Simulation summary

Within PBEsol+D3(BJ), a neutral fluorine interstitial (F_i) in SrCaGa4O8 (No. 44) (28-atom cell, from the pure elements) (remark: doubtful: it includes the strain energy of another functional's geometry) is found to have an E_f of -1.1 eV. Within rev-vdW-DF2, the neutral tungsten self-interstitial (W_i) in WSn3S5Se3 (No. 8) (24-atom cell, from the pure elements) (remark: doubtful: it includes the strain energy of another functional's geometry) is found to have an E_f of -0.6 eV. Within revTPSS, neutral antisite rhodium on the nickel sublattice (Rh_Ni) in TaRhNi4 (No. 216) (24-atom cell, from the pure elements) (remark: doubtful: it includes the strain energy of another functional's geometry) is found to have an E_f of 0.5 eV. Within LDA, the neutral oxygen self-interstitial (O_i) in V6WO12 (No. 148) (38-atom cell, from the pure elements) (remark: doubtful: it includes the strain energy of another functional's geometry) is found to have an E_f of -3.1 eV.